Calculated properties

inverse spinel nickel aluminum oxide [Imma], neutral O vacancy (next to 2 Al and 2 Ni), 28-atom supercell
functional: PBEsol+DMFT
largest paramagnetic-state d-shell local moment at long times: 1.866 Bohr magnetons
maximum instantaneous local moment of a d shell: 1.900 Bohr magnetons

LiRaAgAs2 [I-4m2], Pb atom occupying an As lattice site, 1 out of 10
functional: r2SCAN+SOC
average DOS within approximately ±0.4 eV of the Fermi level: 0.178 states/eV per atom

Pt6Pd2Cu [P-6m2], Ir substituting for Pt (next to 3 Pd and 9 Pt), 16.7% Ir
functional: rVV10
average DOS within approximately ±0.4 eV of the Fermi level: 1.424 states/eV per atom

Al4HfZr2C6 [R-3m], neutral Zr interstitial, 52-atom supercell, elemental reference states
functional: optB88-vdW
remark: doubtful: it includes the strain energy of another functional's geometry
defect formation energy: 1.70 eV

MgZnSn2As4 [I-4], S atom occupying an As lattice site, 1 out of 16
functional: SevenNet-l3i5 (machine-learned potential)
ΔE_sub: -0.69 eV

La2Ru2Al [C2/c]
functional: r2SCAN
average volume per atom: 22.3 Å³ per atom

gold monoiodide [C2/m], 2D sheet, 4-layer-thick film
functional: HSE06+D3(BJ)
theoretical band-gap energy: 2.21 eV

YRhBC [P4/nmm], N atom occupying a C lattice site, 1 out of 8
functional: r2SCAN
average DOS within approximately ±0.4 eV of the Fermi level: 0.366 states/eV per atom

Al2B2PSb2As [Cm]
functional: vdW-DF2
remark: doubtful: it includes the strain energy of another functional's geometry
formation energy referenced to the Cm phases of Al2B2PAs3 and Al2B2PSb3: 87.44 meV atom⁻¹

NiGeP3 [Cc], (010) surface plane, film thickness 21.1 Å
functional: HSE06
remark: doubtful: it includes the strain energy of another functional's geometry
surface energy per unit area: 0.68 J/m²

Hf4InC2Sb [P-6m2], (11-20) surface plane, film thickness 8.3 Å
functional: r2SCAN+SOC
remark: doubtful
average DOS within approximately ±0.2 eV of the Fermi level: 0.477 states/eV per atom

Sr5Si2Bi [I4/mcm]
functional: PBEsol
remark: doubtful: it relaxed to a cell whose proportions differ from the given one's by over 8%
average DOS within approximately ±0.4 eV of the Fermi level: 0.361 states/eV per atom

GeS2 [Fdd2], Fe substituting for Ge (site 1 of 2), 1 in 12
functional: LDA
remark: doubtful: it includes the strain energy of another functional's geometry
ΔE_sub: 1.86 eV

La2Co7PtSi2 [C2/m]
functional: PBEsol
average volume per atom: 14.1 Å³ per atom

Zr5FePt2 [Pbam]
functional: rMS-RPBEl
theoretical band-gap energy: 0.00 eV

zinc-blende magnesium selenide [F-43m], Mn atom occupying a Mg lattice site, 1 out of 27
functional: vdW-DF2
total magnetic moment per cell: 5 Bohr magnetons
largest atomic spin magnetic moment: 4.259 Bohr magnetons

Mg5Sc3 [I4/mmm], (100) surface plane, film thickness 12.6 Å
functional: PBEsol
surface energy per unit area: 1.08 J/m²

Zr2Cu2P3 [P-1]
functional: HSE06
average DOS within approximately ±0.4 eV of the Fermi level: 0.286 states/eV per atom

Sn3Ge7Si2 [P3m1], neutral Ge-on-Sn antisite (next to 1 Ge and 3 Sn), 36-atom cell, from the pure elements
functional: PET-OMat-S (machine-learned potential)
defect formation energy: -0.31 eV

Cd2GeSe4 [I-42m], (101) surface plane, film thickness 10.5 Å
functional: r2SCAN+rVV10
conduction band minimum below the vacuum level: 4.11 eV

GaGe2Sb [I-42d]
functional: PBEsol+D3(BJ)
average DOS within approximately ±0.2 eV of the Fermi level: 0.033 states/eV per atom

TiVO4 [C2221], (110) surface, 13.8 Å film
functional: WC
work function Φ: 5.02 eV

Y3AlN [Pm-3m], In atom occupying an Al lattice site, 1 out of 8
functional: HISS
average DOS within approximately ±0.4 eV of the Fermi level: 0.341 states/eV per atom

LiCuGa2Se4 [I-42m], Te atom occupying a Se lattice site, doped with 5% tellurium
functional: PBEsol
theoretical largest energy gap near the Fermi level: 0.456 eV
theoretical energy gap between occupied and unoccupied states: 0.456 eV